HSE06 gives an Ag atom occupying a Ce lattice site in ceria (CeO₂) in Fm3̄m, cubic (remark: this charge state isn't settled) a shortest Ag–O bond length, q = +5 of 1.91 angstrom and an off-center distance of the Ag dopant, charge state +5 of 0.97 angstrom. HSE06 predicts that an Ag atom occupying a Si lattice site in zircon-type hafnium silicate has a shortest Ag–O bond length, q = -3 of 1.98 angstrom and an off-center distance of the Ag dopant, charge state -3 of 0.86 angstrom.